Calculated properties

transition-state theory on HSE06-D3(BJ)//r²SCAN+rVV10 run on amorphous SiO₂ film surface with an areal OH density of 4.1/nm², reaction Mo(CO)6 → Mo(CO)5* + CO at a full inhibitor layer of acetic acid (bound by AcOH + OH* → C2H3O2* + H2O; 3.4 per nm²), less one molecule per cell,, supercell area 1.45 nm², p_gas = 10 Pa (remark: not checked against measurements; one patch of a glass that a learned potential made; the slab has a lower form; with estimated vibrations) finished: Arrhenius activation energy for reaction from the adsorbed state (250 °C) = 1.34 eV, log10 of the rate constant from the adsorbed state in s⁻¹ at 250 °C = 0.2, common logarithm of the rate coefficient for the reverse process (per second) at 250 °C = 9.9, Arrhenius activation energy of the gaseous product's desorption step, 250 °C = 0.08 eV, base-10 logarithm of the product desorption rate constant in s⁻¹ at 250 °C = 12.7, log10 of the reaction probability per impingement at T = 250 °C = -11.1
transition-state theory on optB88-vdW//r²SCAN+rVV10 run on clean (110) surface of tungsten, reaction Hf(NEtMe)4 → C12H31HfN4* + H* (by C-H scission; Hf(NEtMe)4 = tetrakis(ethylmethylamido)hafnium) at a full inhibitor layer of trimethoxy(propyl)silane (bound by Si(nPr)(OMe)3 → SiC5H13O2* + CH2O* + ½ H2; 2.0 per nm²), less one molecule per cell,, supercell area 1.48 nm², p_gas = 10 Pa (remark: not checked against measurements; an unconfirmed saddle; the reference layer relaxed to a lower form; with estimated vibrations) finished: Arrhenius activation energy for reaction from the adsorbed state (250 °C) = 0.50 eV, log10 of the rate constant from the adsorbed state in s⁻¹ at 250 °C = 4.6, common logarithm of the rate coefficient for the reverse process (per second) at 250 °C = 6.1, log10 of the reaction probability per impingement at T = 250 °C = -1.7